scalar-relativistic CCSD(T) run on isolated Be⁰–Ne⁰ atom pair, pair energy minus the sum of the isolated-atom energies, lowest state found (remark: not checked against measurements) finished: pair potential V(r) at r = 0.6 Å = 82.47 eV, pair potential V(r) at r = 0.7 Å = 46.58 eV, pair potential V(r) at r = 0.8 Å = 26.63 eV, pair potential V(r) at r = 0.9 Å = 15.55 eV, pair potential V(r) at r = 1 Å = 9.372 eV, pair potential V(r) at r = 1.1 Å = 5.907 eV
scalar-relativistic CCSD(T) run on an isolated pair of neutral Co and Xe atoms, lowest electronic state found, relative to the separate atoms (remark: not checked against measurements) finished: pair potential V(r) at r = 0.9 Å = 260.6 eV, pair potential V(r) at r = 1 Å = 160.5 eV, pair potential V(r) at r = 1.1 Å = 101.6 eV, pair potential V(r) at r = 1.3 Å = 43.69 eV, pair potential V(r) at r = 1.4 Å = 28.59 eV, pair potential V(r) at r = 1.5 Å = 18.80 eV
scalar-relativistic PBE0 run on isolated Li⁰–Ca⁰ atom pair, pair energy minus the sum of the isolated-atom energies, lowest state found (remark: not checked against measurements) finished: pair potential V(r) at r = 1.3 Å = 8.851 eV, pair potential V(r) at r = 1.4 Å = 6.600 eV, pair potential V(r) at r = 1.5 Å = 5.092 eV, pair potential V(r) at r = 1.6 Å = 4.039 eV, pair potential V(r) at r = 1.8 Å = 2.649 eV, pair potential V(r) at r = 2 Å = 1.719 eV
scalar-relativistic LDA run on isolated Ne⁰–Ge⁰ atom pair, pair energy minus the sum of the isolated-atom energies, lowest state found (remark: not checked against measurements) finished: pair potential V(r) at r = 0.45 Å = 870.6 eV, pair potential V(r) at r = 0.5 Å = 640.0 eV, pair potential V(r) at r = 0.6 Å = 369.0 eV, pair potential V(r) at r = 0.7 Å = 225.5 eV, pair potential V(r) at r = 0.8 Å = 135.3 eV, pair potential V(r) at r = 0.9 Å = 80.25 eV
scalar-relativistic MP2 run on an isolated pair of neutral Te and La atoms, lowest electronic state found, relative to the separate atoms (remark: not checked against measurements) finished: pair potential V(r) at r = 1.5 Å = 53.66 eV, pair potential V(r) at r = 1.6 Å = 37.19 eV, pair potential V(r) at r = 2 Å = 4.914 eV, pair potential V(r) at r = 2.2 Å = -0.846 eV, pair potential V(r) at r = 2.4 Å = -3.511 eV
scalar-relativistic MP2 run on an isolated pair of neutral Rb and In atoms, lowest electronic state found, relative to the separate atoms (remark: not checked against measurements) finished: pair potential V(r) at r = 1.5 Å = 32.62 eV, pair potential V(r) at r = 1.6 Å = 23.13 eV, pair potential V(r) at r = 1.8 Å = 11.89 eV, pair potential V(r) at r = 2 Å = 6.228 eV, pair potential V(r) at r = 2.2 Å = 3.226 eV, pair potential V(r) at r = 2.4 Å = 1.579 eV
scalar-relativistic CCSD(T) run on isolated Kr⁰–W⁰ atom pair, pair energy minus the sum of the isolated-atom energies, lowest state found (remark: not checked against measurements; lacks spin-orbit coupling, which matters here) finished: pair potential V(r) at r = 1.1 Å = 144.5 eV, pair potential V(r) at r = 1.2 Å = 95.07 eV, pair potential V(r) at r = 1.3 Å = 63.72 eV, pair potential V(r) at r = 1.4 Å = 43.08 eV, pair potential V(r) at r = 1.5 Å = 28.90 eV, pair potential V(r) at r = 1.6 Å = 19.38 eV
scalar-relativistic r2SCAN run on isolated Tc⁰–Ag⁰ atom pair, pair energy minus the sum of the isolated-atom energies, lowest state found (remark: not checked against measurements) finished: pair potential V(r) at r = 0.8 Å = 563.0 eV, pair potential V(r) at r = 0.9 Å = 334.6 eV, pair potential V(r) at r = 1 Å = 205.5 eV
scalar-relativistic Hartree-Fock run on isolated Br⁰–Te⁰ atom pair, pair energy minus the sum of the isolated-atom energies, lowest state found (remark: not checked against measurements) finished: pair potential V(r) at r = 1.3 Å = 69.08 eV, pair potential V(r) at r = 1.4 Å = 46.86 eV, pair potential V(r) at r = 1.5 Å = 31.32 eV, pair potential V(r) at r = 1.6 Å = 20.48 eV, pair potential V(r) at r = 1.8 Å = 7.860 eV, pair potential V(r) at r = 2 Å = 2.124 eV
scalar-relativistic LDA run on an isolated pair of neutral Cr and Kr atoms, lowest electronic state found, relative to the separate atoms (remark: not checked against measurements) finished: pair potential V(r) at r = 0.25 Å = 9053.4 eV, pair potential V(r) at r = 0.3 Å = 5944.5 eV, pair potential V(r) at r = 0.35 Å = 4078.5 eV, pair potential V(r) at r = 0.4 Å = 2777.1 eV, pair potential V(r) at r = 0.45 Å = 1955.9 eV, pair potential V(r) at r = 0.5 Å = 1425.8 eV
scalar-relativistic MP2 run on isolated O⁰–S⁰ atom pair, pair energy minus the sum of the isolated-atom energies, lowest state found (remark: not checked against measurements) finished: pair potential V(r) at r = 0.35 Å = 864.4 eV, pair potential V(r) at r = 0.4 Å = 615.1 eV, pair potential V(r) at r = 0.45 Å = 453.2 eV, pair potential V(r) at r = 0.5 Å = 344.8 eV, pair potential V(r) at r = 0.6 Å = 213.5 eV, pair potential V(r) at r = 0.7 Å = 123.4 eV
scalar-relativistic r2SCAN run on an isolated pair of neutral Mo and Ir atoms, lowest electronic state found, relative to the separate atoms (remark: not checked against measurements; lacks spin-orbit coupling, which matters here) finished: pair potential V(r) at r = 1.8 Å = -1.305 eV, pair potential V(r) at r = 2 Å = -3.312 eV
scalar-relativistic PBE0 run on isolated La⁰–Os⁰ atom pair, pair energy minus the sum of the isolated-atom energies, lowest state found (remark: not checked against measurements) finished: pair potential V(r) at r = 0.9 Å = 511.7 eV, pair potential V(r) at r = 1 Å = 314.1 eV
scalar-relativistic LDA run on an isolated pair of neutral Mn and Cs atoms, lowest electronic state found, relative to the separate atoms (remark: not checked against measurements) finished: pair potential V(r) at r = 1.3 Å = 43.91 eV, pair potential V(r) at r = 1.4 Å = 28.45 eV, pair potential V(r) at r = 1.5 Å = 18.37 eV, pair potential V(r) at r = 1.6 Å = 11.78 eV, pair potential V(r) at r = 1.8 Å = 4.794 eV, pair potential V(r) at r = 2 Å = 2.067 eV
scalar-relativistic MP2 run on isolated Ca⁰–Sn⁰ atom pair, pair energy minus the sum of the isolated-atom energies, lowest state found (remark: not checked against measurements) finished: pair potential V(r) at r = 1.3 Å = 52.45 eV, pair potential V(r) at r = 1.4 Å = 36.05 eV, pair potential V(r) at r = 1.5 Å = 24.89 eV, pair potential V(r) at r = 1.6 Å = 17.32 eV, pair potential V(r) at r = 1.8 Å = 8.633 eV, pair potential V(r) at r = 2 Å = 4.501 eV
scalar-relativistic LDA run on an isolated pair of neutral O and Mo atoms, lowest electronic state found, relative to the separate atoms (remark: not checked against measurements) finished: pair potential V(r) at r = 0.45 Å = 916.4 eV, pair potential V(r) at r = 0.5 Å = 680.0 eV, pair potential V(r) at r = 0.6 Å = 381.1 eV, pair potential V(r) at r = 0.7 Å = 209.6 eV, pair potential V(r) at r = 0.8 Å = 114.0 eV, pair potential V(r) at r = 0.9 Å = 61.41 eV
scalar-relativistic PBE0 run on isolated Ca⁰–Ir⁰ atom pair, pair energy minus the sum of the isolated-atom energies, lowest state found (remark: not checked against measurements; lacks spin-orbit coupling, which matters here) finished: pair potential V(r) at r = 1 Å = 138.0 eV, pair potential V(r) at r = 1.1 Å = 84.57 eV, pair potential V(r) at r = 1.2 Å = 51.42 eV, pair potential V(r) at r = 1.3 Å = 30.45 eV, pair potential V(r) at r = 1.4 Å = 17.22 eV, pair potential V(r) at r = 1.5 Å = 9.023 eV
scalar-relativistic PBE0 run on isolated I⁰–Ir⁰ atom pair, pair energy minus the sum of the isolated-atom energies, lowest state found (remark: not checked against measurements; lacks spin-orbit coupling, which matters here) finished: pair potential V(r) at r = 1.2 Å = 135.0 eV, pair potential V(r) at r = 1.3 Å = 86.51 eV, pair potential V(r) at r = 1.4 Å = 54.50 eV, pair potential V(r) at r = 1.5 Å = 33.79 eV, pair potential V(r) at r = 1.6 Å = 20.31 eV, pair potential V(r) at r = 1.8 Å = 5.872 eV
scalar-relativistic r2SCAN run on isolated S⁰–Hg⁰ atom pair, pair energy minus the sum of the isolated-atom energies, lowest state found (remark: not checked against measurements) finished: pair potential V(r) at r = 2.2 Å = -0.529 eV, pair potential V(r) at r = 2.4 Å = -0.603 eV
scalar-relativistic Hartree-Fock run on an isolated pair of neutral Al and Hg atoms, lowest electronic state found, relative to the separate atoms (remark: not checked against measurements) finished: pair potential V(r) at r = 2 Å = 2.818 eV, pair potential V(r) at r = 2.2 Å = 1.380 eV, pair potential V(r) at r = 2.4 Å = 0.692 eV, pair potential V(r) at r = 2.6 Å = 0.358 eV
scalar-relativistic ωB97M-V run on isolated Y⁰–Cd⁰ atom pair, pair energy minus the sum of the isolated-atom energies, lowest state found (remark: not checked against measurements) finished: pair potential V(r) at r = 0.3 Å = 11038.0 eV, pair potential V(r) at r = 0.35 Å = 7563.8 eV, pair potential V(r) at r = 0.4 Å = 5285.2 eV, pair potential V(r) at r = 0.45 Å = 3732.2 eV, pair potential V(r) at r = 0.5 Å = 2723.0 eV, pair potential V(r) at r = 0.6 Å = 1563.0 eV
scalar-relativistic LDA run on isolated Zr⁰–Hg⁰ atom pair, pair energy minus the sum of the isolated-atom energies, lowest state found (remark: not checked against measurements) finished: pair potential V(r) at r = 2.4 Å = -0.383 eV, pair potential V(r) at r = 2.6 Å = -0.796 eV, pair potential V(r) at r = 2.8 Å = -0.859 eV
scalar-relativistic LDA run on isolated Mg⁰–Ir⁰ atom pair, pair energy minus the sum of the isolated-atom energies, lowest state found (remark: not checked against measurements; lacks spin-orbit coupling, which matters here) finished: pair potential V(r) at r = 1.5 Å = 9.701 eV, pair potential V(r) at r = 1.6 Å = 5.473 eV, pair potential V(r) at r = 1.8 Å = 0.430 eV, pair potential V(r) at r = 2 Å = -1.638 eV, pair potential V(r) at r = 2.2 Å = -2.276 eV
scalar-relativistic Hartree-Fock run on isolated Ne⁰–Cd⁰ atom pair, pair energy minus the sum of the isolated-atom energies, lowest state found (remark: not checked against measurements) finished: pair potential V(r) at r = 3 Å = 0.135 eV
scalar-relativistic ωB97M-V run on isolated He⁰–Sr⁰ atom pair, pair energy minus the sum of the isolated-atom energies, lowest state found (remark: not checked against measurements) finished: pair potential V(r) at r = 0.07 Å = 9116.6 eV, pair potential V(r) at r = 0.1 Å = 5342.4 eV, pair potential V(r) at r = 0.125 Å = 3714.3 eV, pair potential V(r) at r = 0.15 Å = 2695.9 eV, pair potential V(r) at r = 0.2 Å = 1556.6 eV, pair potential V(r) at r = 0.25 Å = 992.9 eV
scalar-relativistic PBE0 run on isolated Br⁰–Rb⁰ atom pair, pair energy minus the sum of the isolated-atom energies, lowest state found (remark: not checked against measurements) finished: pair potential V(r) at r = 2.2 Å = -0.927 eV, pair potential V(r) at r = 2.4 Å = -2.710 eV
scalar-relativistic ωB97M-V run on an isolated pair of neutral Ta and Re atoms, lowest electronic state found, relative to the separate atoms (remark: not checked against measurements) finished: pair potential V(r) at r = 1 Å = 264.0 eV
scalar-relativistic Hartree-Fock run on isolated Sb⁰–La⁰ atom pair, pair energy minus the sum of the isolated-atom energies, lowest state found (remark: not checked against measurements) finished: pair potential V(r) at r = 2.4 Å = 1.046 eV, pair potential V(r) at r = 2.6 Å = -0.034 eV
scalar-relativistic LDA run on isolated Ga⁰–Ba⁰ atom pair, pair energy minus the sum of the isolated-atom energies, lowest state found (remark: not checked against measurements) finished: pair potential V(r) at r = 2.2 Å = 1.093 eV, pair potential V(r) at r = 2.4 Å = -0.212 eV, pair potential V(r) at r = 2.6 Å = -0.925 eV
scalar-relativistic Hartree-Fock run on isolated Tc⁰–Rh⁰ atom pair, pair energy minus the sum of the isolated-atom energies, lowest state found (remark: not checked against measurements) finished: pair potential V(r) at r = 0.7 Å = 937.3 eV, pair potential V(r) at r = 0.8 Å = 544.2 eV, pair potential V(r) at r = 0.9 Å = 318.1 eV, pair potential V(r) at r = 1 Å = 190.1 eV, pair potential V(r) at r = 1.1 Å = 116.0 eV, pair potential V(r) at r = 1.2 Å = 71.35 eV
scalar-relativistic LDA run on an isolated pair of neutral Li and Cd atoms, lowest electronic state found, relative to the separate atoms (remark: not checked against measurements) finished: pair potential V(r) at r = 2.4 Å = -0.153 eV, pair potential V(r) at r = 2.6 Å = -0.295 eV
scalar-relativistic r2SCAN run on an isolated pair of neutral Rb and Xe atoms, lowest electronic state found, relative to the separate atoms (remark: not checked against measurements) finished: pair potential V(r) at r = 3.5 Å = 0.128 eV, pair potential V(r) at r = 3.75 Å = 0.064 eV, pair potential V(r) at r = 4 Å = 0.033 eV